When a gain peak (mostly the antisymmetric N-H stretch of weakly hydrogen-bonded NH2 bonded to Si) in the infrared difference spectrum (after less before, reacting groups only, field normal to the surface, 20 cm-1 line width) of the step N-H* + SiMe3Cl → N-SiMe3* + HCl on (0001)-oriented β-Si3N4 with 6.0 NH2 and 6.0 NH surface species per nm² (1.5 nm² cell) is calculated with r²SCAN+rVV10 (remark: such values missed their lab check in r2SCAN+rVV10; the product may have lower forms), the harm. freq. is 3619 cm⁻¹. When gaseous AlCl(NEtMe) (name: chloro(ethylmethylamido)aluminium) is calculated with G0W0@ωB97X-D3(BJ)//ωB97X-D3(BJ) (remark: not checked against measurements), the ionization energy of occupied level 13, counted from the highest, degenerate levels grouped is 14.7 eV, the ionization energy of occupied level 14, counted from the highest, degenerate levels grouped is 15.8 eV, the ionization energy of occupied level 15, counted from the highest, degenerate levels grouped is 16.2 eV, the ionization energy of occupied level 16, counted from the highest, degenerate levels grouped is 19.9 eV, the ionization energy of occupied level 17, counted from the highest, degenerate levels grouped is 21.6 eV and the ionization energy of occupied level 18, counted from the highest, degenerate levels grouped is 24.2 eV. When the splitting of surface-bound HfNI2 into surface-bound HfI2 and one nitrogen adatom on the hafnium/nitrogen-terminated (100) face of HfN is calculated with harmonic transition-state theory on r²SCAN+rVV10//rev-vdW-DF2 (remark: the same calculation in rev-vdW-DF2 missed its lab check on barriers), the log10 of the rate constant of the forward reaction in s⁻¹ at 200 °C is -20.4, the log10 of the rate constant of the forward reaction in s⁻¹ at 300 °C is -14.6, the log10 of the rate constant of the forward reaction in s⁻¹ at 400 °C is -10.6 and the log10 of the reverse reaction rate per site in s⁻¹ at unit coverages and 300 °C is 7.0. When one Kr atom in amorphous LaAlO3 (at one cell's bottleneck, in a ring of 1 Al, 4 La and 5 O atoms, centred 1.32 Å from the nearest atom of the undisturbed glass, closest contact Kr to O 2.73 Å, at the transition state) is calculated with r²SCAN+rVV10 (remark: a learned potential made the glass; bonds of the glass change; a lower path may be missing), the ω_harm of the guest (highest mode, fixed host) is 170 cm⁻¹ and the rigid-host harmonic frequency ω of guest mode 2 (in descending order of frequency) is 130 cm⁻¹. We ran ωB97M-V/C-PCM//B3LYP-D4 on cleavage of the Zr–O bond of Zr(OSiH3)2(OH)–OSiH3, a molecular model of zirconium silicate, by H2O2 in aqueous solution with retention of the O–O linkage (3 further explicit waters, etchant at 1 mol/L, a path on which the metal first binds the new group) (remark: this method missed its lab check; the metal has fewer neighbors than in many solids, so may react far more easily than its film; the metal may hold too few waters; ωB97M-V's barriers on metals are below measured ones; forms with a further bridge, which can be much lower, were left out) and found that its Gibbs free energy of activation ΔG‡ at 25 °C for the greatest climb from the reactants or any previously reached minimum is 54.5 kJ mol⁻¹ and its log₁₀(k_TST/s⁻¹) per bond (25 °C, [etchant] = 1 M) is 3.2. We ran r²SCAN on HSE06 geometries on a substitutional rhenium dopant (Re_C) in cubic diamond (C) (charge +1, spin 1, about Td symmetry, nucleus: C with 4 C at 1.54 to 1.56 Å, 2.97 Å from the atom with the most spin, mean of 12 alike) (remark: in a test radical the isotropic part was over 25% off the all-electron value) and found that its isotropic ¹³C hyperfine coupling constant is -0.93 MHz and its axial component b of the carbon-13 hyperfine tensor (A∥ = a + 2b) is 0.66 MHz. We ran PBEsol ΔSCF on HSE06 geometries on an O atom (bonded to 3 Al at 1.77 to 1.82 Å; 1.4 Å into the amorphous Al2O3 from the interface) in a stack of amorphous Al2O3/amorphous InGaZnO4 heterostructure (remark: atoms' shifts narrowly missed their lab check; one small model of the interface) and found that its O 1s core-level shift with respect to the mean binding energy in the a-Al2O3 interior is 0.69 eV, its initial-state O 1s CLS (vs. a-Al2O3 interior average) is 0.66 eV and its final-state part of the O 1s CLS (vs. a-Al2O3 interior mean) is 0.03 eV. When N on O's site next to Y on Hf's site in HfSiO4 (I41/amd) (charge 0, spin 1, about Cs symmetry) is calculated with DD-PBE0 on HSE06 geometries (remark: such values missed their lab check; not corrected for spin contamination), the electron spin dipole-dipole part of the fine-structure parameter D is 46209 MHz and the absolute value of the rhombic ZFS parameter E (spin-spin part) is 156 MHz. We ran r²SCAN molecular dynamics on the recoil ejection of InF from the surface of initially bare amorphous InGaZnO4, then modified (O replaced by 2 F: 0.9 per nm²) (kick along the outward normal to the group InF as a whole with ligands that it shared with its neighbours, which has 3 In-O and 1 F-Ga bonds to the surface and whose In lies 1.10 Å below the highest atom, 1.16 nm² cell at 0 K, one trajectory after a recoil of 13.1 eV) (remark: a learned potential made the glass) and found that its force pulling the InF fragment back toward the surface at 13.51 fs is 3.98 eV/Å, its force pulling the InF fragment back toward the surface at 24.61 fs is 4.62 eV/Å, its force pulling the InF fragment back toward the surface at 39.52 fs is 4.91 eV/Å, its force pulling the InF fragment back toward the surface at 55.83 fs is 3.63 eV/Å, its force pulling the InF fragment back toward the surface at 78.43 fs is 2.64 eV/Å and its force pulling the InF fragment back toward the surface at 102.43 fs is 2.44 eV/Å. We ran r²SCAN on HSE06 geometries on Os on Ti's site in tetragonal SrTiO3 (I4/mcm) (charge +1, spin 3/2, about C1 symmetry, nucleus: O with 1 Os at 1.95 Å, 1 Ti at 1.98 Å and 2 Sr at 2.70 Å, 1.95 Å from the atom with the most spin, mean of 2 alike) (remark: some of the distortion may be the host's own; in a test radical the isotropic part was over 25% off the all-electron value) and found that its Fermi contact hyperfine coupling a_iso of ¹⁷O is -4.47 MHz and its axial component of the ¹⁷O hyperfine tensor, (A∥ − A_iso)/2 is 2.99 MHz. When C on Ge's site next to a vacancy of Ge in diamond-cubic Ge (Fd-3m) (at the measured lattice, charge -3, C3v symmetry) is calculated with hybrid DFT (HSE06), the ⟨d(C–Ge)⟩ (defect C, 3 neighbors, 64-site cell, 1 k-point) is 1.992 Å. We ran r²SCAN ΔSCF on r²SCAN+rVV10 geometries on a Br atom (bonded to Hf, and to 3 Co of the surface; one of 2 alike) of intact adsorbed HfBr4 on bare Co(0001) (coverage 1.19 per nm²) (remark: its lab check passed, but had no case like this) and found that its Br 3d5/2 binding energy (referenced to the Fermi level, calibrated to one measured line) is 69.42 eV.